First-principles data

With r2SCAN+rVV10, we obtain for a film of tetragonal BaAu2O4(100) on orthorhombic Cu2HgSiS4(110) an ideal work of separation of 1.55 J m-2, a shortest film–substrate distance of 1.63 angstrom and an interfacial dipole energy of 1.03 eV.
With r2SCAN+rVV10, we obtain for a film of cubic Ni(100) on monoclinic YTaO4(11-1) (remark: this method failed a lab check: work of separation) an ideal work of separation of 1.41 J m-2.
Calculations on a film of TiO2(112) [I4_1/amd] on orthorhombic Sb2Se3(100) with r2SCAN+rVV10 yield an ideal work of separation of 0.23 J m-2, a shortest film–substrate distance of 2.57 angstrom and an interfacial dipole energy of 0.55 eV.
Calculations on a film of cubic Fe(100) on tetragonal ZnGa2Se4(100) with r2SCAN+rVV10 (remark: this method failed a lab check: work of separation) yield an ideal work of separation of 1.54 J m-2.
Calculations on a film of hexagonal WB2(0001) on hexagonal Ru7B3(10-10) with r2SCAN+rVV10 yield an ideal work of separation of 5.63 J m-2, a shortest film–substrate distance of 2.42 angstrom and an interfacial contact potential of 0.09 eV.
Calculations on a film of tetragonal Hf3Si2(111) on cubic LaMg(100) with r2SCAN+rVV10 yield an ideal work of separation of 2.46 J m-2, a shortest film–substrate distance of 2.77 angstrom and an interfacial contact potential of 1.82 eV.
With r2SCAN+rVV10, we obtain for Au(001) on a rutile-structured ZnF2(110) substrate (remark: this method failed a lab check: a work of adhesion's change between two substrates) an ideal work of separation of 0.55 J m-2, a metal–substrate work of adhesion Wa (not exceeding 2σ_metal) of 0.55 J m-2 and a θc of 127 °.
Calculations on a film of tetragonal CoPt(101) on hexagonal VP(10-10) with r2SCAN+rVV10 yield an ideal work of separation of 3.47 J m-2, a shortest film–substrate distance of 2.17 angstrom and an interfacial contact potential of 0.32 eV.
Calculations on P-3m1 Co2AlSi2(01-11) on Ima2 Ba2In2O5(100) with r2SCAN+rVV10 (remark: this method failed a lab check: work of separation) yield an ideal work of separation of 2.42 J m-2.
Calculations on P63/mmc Zn(0001) on P63/mmc Zr(0001) with r2SCAN+rVV10 yield an ideal work of separation of 2.96 J m-2, a shortest film–substrate distance of 2.67 angstrom and an interfacial contact potential of -0.05 eV.
Calculations on a film of orthorhombic TiGe2(111) on cubic Cr(100) with r2SCAN+rVV10 yield an ideal work of separation of 2.88 J m-2, a shortest film–substrate distance of 2.45 angstrom and an interfacial contact potential of 0.64 eV.
With r2SCAN+rVV10, we obtain for a film of orthorhombic Sb2S3(101) on rhombohedral KLaS2(10-11) an ideal work of separation of 0.49 J m-2, a shortest film–substrate distance of 2.44 angstrom and an interfacial dipole energy of 1.79 eV.